First-principles data

Within HSE06, the Y_La–Y_La pair in A-type La2O3 (charge +1, spin 1/2, about Cs symmetry, nucleus: La with 7 O at 2.31 to 3.07 Å, 3.07 Å from the atom with the most spin, mean of 2 alike) (remark: the isotropic part lacks core polarization) is found to have an eigenvalue of the ¹³⁹La hyperfine interaction tensor with the smallest absolute value of 2.03 MHz, an intermediate-magnitude principal value of the ¹³⁹La hyperfine tensor of -8.67 MHz and a ¹³⁹La A-tensor principal component (largest in magnitude) of -8.91 MHz.
Within HSE06, the point defect Pd_Ti in Pb2ZrTiO6 in R3m (remark: a further charge may be stable) is found to have a lowest charge state that is stable of -4 e.
The reaction Si-O + HBr → Si-Br + H-O of one molecule with one Si-O bond in amorphous SiO2 structure of typical density obtained via bond-switching moves (at one 1.6 Å bond picked as typical, with the attacked Si bonded to 4 O, and the leaving O to 2 Si at an angle of 155° to the bond, at the transition state) was studied in r2SCAN+rVV10 (remark: the glass is a bond-switching model; the attacked bond doesn't fully break), where its partial-Hessian imaginary frequency (remaining host atoms fixed) equals 37 cm-1, its d(Si–O) between the attacked and leaving atoms equals 1.79 Å, its distance between the attacked Si and the Br of the molecule equals 2.74 Å, its interatomic distance between the reacting molecule's Br and the migrating H equals 2.76 Å and its O···H distance (leaving atom to transferred atom) equals 0.98 Å.
a vacant O site near the interface of the HfO2/SiO2 stack on the (001) face of Si (3.6 Å into the amorphous HfO2 from interface 3, the second interface of SiO2 with HfO2, at a site bonded to 3 Hf) was studied in HISS (remark: one site in one model; not converged with the cell's size; a lower structure may be missing; the same calculation in HSE06 missed its lab check), where its trap energy E_T − E_V for the +2/0 transition, referenced to the Si valence band equals 0.70 eV.
Within HSE06 on r2SCAN geometries, an O atom (bonded to 2 In and 2 Zn; 3.24 Å from the defect) at an O vacancy with one H 2.5 Å away (charge -1; as H on metal; the missing O was bonded to 1 In and 3 Zn; the metals nearest to the vacant site are Zn at 1.5 Å, Zn at 1.7 Å, In at 2.1 Å, Zn at 2.1 Å and Zn at 3.1 Å) in amorphous In-Zn-O with In:Zn = 1:3 (remark: such values missed their lab check; a learned potential made the glass; it may ionize in a larger cell; metals trap two of the electrons, and in HSE06 such forms are almost never as stable as charge +1) is found to have an electric quadrupole coupling constant C_Q of the O-17 nucleus of -2.95 MHz.
Within PBEsol ΔSCF on r2SCAN+rVV10 geometries, a C atom (in CO; bonded to O, and to Al of the surface) of the adsorbed product of the step W(CO)6 → W(CO)5* + CO* on bare Al(111) (coverage 0.91 per nm²) (remark: its lab check passed, but had no case like this; the product may have lower forms) is found to have a binding energy of the C 1s photoemission line (zero at the Fermi level, calibrated using one measured line) of 285.85 eV.
Within r2SCAN+rVV10, the removal of one surface atom as SnBr4(g) on initially bare rutile SnO2(110), after replacing 4.7 O per nm² by 2 Br each (1.29 nm² cell) (remark: not checked against measurements; an upper bound; sensitive to the slab's thickness) is found to have a minimum removal energy over the sites sampled, any ligands coming from the surface of 2.38 eV.
Within PBEsol ΔSCF on r2SCAN+rVV10 geometries, a Ru atom (bonded to 10 C) of intact adsorbed RuCp2 on bare monoclinic HfO2(001) (coverage 0.95 per nm²) (remark: its lab check passed, but had no case like this; the surface is metastable, as it has a lower form; its calibration, in a metal, may not carry over; a bond of the surface opens; less sure for a transition metal in a compound) is found to have a Ru 3d5/2 binding energy (referenced to the vacuum level of the adsorbate-free surface, calibrated to one measured line) of 286.22 eV.
Within RPBE//rev-vdW-DF2, the reaction SiHCl3* → SiCl3* + H* on Si-terminated IrSi(011) (axes b < a < c) precovered with 5.1 F per nm² (1.57 nm² cell) (remark: any barrier to entering the layer is left out) is found to have a transition-state energy referenced to the vapour-phase reactant of 1.00 eV.
Interstitial Zn in InAl3As4 in P-43m (an ordered alloy) was studied in HSE06 (remark: a further charge may be stable; a lower state may be missing; this method missed its lab check), where its most positive stable charge equals 2 e and its lowest charge state that is stable equals 0.00 e.
Within HISS, a-Al-Sn-Zn-O (Al:Sn:Zn = 1:2:4) containing an H_i defect (mean over sites) (remark: a learned potential made the glass; not checked against measurements; leaves out levels buried in the valence band, so may be too shallow; some of its traps are shallow in r2SCAN, and may ionise in a larger cell) is found to have an occupied defect-level position referred to E_CBM (Kohn-Sham), q = -1, as a hydroxyl beside two trapped electrons of -1.90 eV.
Within HSE06, the Cl_C–Be_Si pair in 4H-SiC in P6_3mc (in its lowest form at each charge) (remark: not checked against measurements) is found to have a relaxation volume in charge state 0 of 8.1 Å3, a rate of change of formation energy with (001) in-plane biaxial tensile strain at charge 0 of -222 meV/%, a strain sensitivity of the defect formation energy under [100] uniaxial tensile stress, signed minimum over orientations (q = 0) of -97 meV/% and a highest slope of formation energy vs. tensile strain among defect orientations, uniaxial stress along [100], charge 0 of -73 meV/%.